DFT results

Crystal	Space group	Case	Theory	Remark	Formation energy per atom [eV/atom]
Ga2Al2Se3S3	P1	1 + 1 superlattice	DFT-LDA	doubtful: it includes the strain energy of another functional's geometry	-0.78